Calculated properties

monoclinic SnHfO₄ [#11] by PBE => average nearest-neighbor distance at the 4-coordinate Sn site 2.083 Å